Formula & Symmetry & Case & Method & Remark & Result & experimental value \\
\hline
Sc2Ni2In & P4/mbm & compare: mixture & RPBE & - & RPBE equilibrium volume 17.84 Å^3/atom; E_form (GGA-RPBE) -0.504 eV per atom & - \\
Ag4SiO4 & P42/n & - & DFT-r2SCAN & - & bulk modulus B_0 72 GPa & - \\
white P & P-1 & - & an optimally tuned hybrid & - & calculated VBM–CBM gap 4.64 eV & band gap = 1.9 eV (fibrous red phosphorus) \\
BiOS & I4/mmm & - & DFT-HSE06 & - & calculated direct band gap 1.77 eV; calculated band gap in the presence of spin-orbit coupling 0.94 eV & - \\
V2SnC MAX phase & - & - & DFT-r2SCAN & - & bulk modulus B_0 139 GPa & - \\
BiZn2FeTi2(PO4)6 & R3 & - & r²SCAN+U & - & modulus of rigidity 50 GPa; Young's modulus of elasticity 131 GPa & - \\
Sr & Fm-3m & (331) surface & vdW-DF3-opt2 & - & surface energy γ 0.48 J m-2 & - \\
Mg3TiO2(BO3)2 & Pmc2_1 & - & r²SCAN+rVV10 & - & bulk modulus B_0 151 GPa & - \\
eta-Ti3Zn3O & - & (100) surface plane & r²SCAN+rVV10 & - & surface energy γ 2.26 J m-2 & - \\
CeZrIn6 & P4/mmm & - & r²SCAN+rVV10 & the magnetic order is undecided & maximum on-site magnetic moment 0.93 μB; saturation magnetic polarisation J_s 0.00 T; absolute value of the spin polarization at E_F 0.00 % & - \\
LiFe6Ge5 & R-3m & (0001) surface & DFT-r2SCAN & on the Fe side of (0001), next to Fe & dissociation barrier of adsorbed H2O (r2SCAN) 0.66 eV; energy barrier for dissociating gaseous H2O on the surface (r²SCAN) 0.23 eV; r2SCAN dissociative adsorption energy of H2O (adjacent fragments) -1.32 eV; E_TS for H2O dissociation in r2SCAN 0.23 eV & - \\
Pb8Te & R-3m & - & DFT-r2SCAN & - & density 10.56 g/cm³; formation energy ΔE_cp relative to the most competing phases 140 meV atom⁻¹; cohesive energy 2.73 eV per atom; DOS at the Fermi level 0.51 per eV per atom & - \\
chalcopyrite CuGaTe2 & I-42d & - & r²SCAN+rVV10 & - & volume per atom 27.0 Å^3/atom & - \\
ScZrN2 & P4/mmm & point defect v_N (q = 0) & r²SCAN with the RPA's correction & - & formation energy of a neutral N vacancy including the random phase approximation correction 4.02 eV & - \\
Pb23CrSn8Te32 & Cm & - & r²SCAN+rVV10 & - & volume per atom 33.4 Å^3/atom & - \\
La5Mn5O16 & P1 & (010) surface plane & DFT-r2SCAN & - & surface energy γ 1.25 J m-2 & - \\